With r2SCAN, we obtain for interstitial O at the asymmetric 35.4° grain boundary (1 -4 1)/(-11 -4 5) (Σ27) in fcc Ir (site ranked 40 of 123 from the most stable by a learned potential, 1.06 solute atoms per nm²) (remark: not checked against measurements; the solute changed the boundary's structure) a segregation energy from its most stable site in bulk Ir (negative if bound) of -1.15 eV.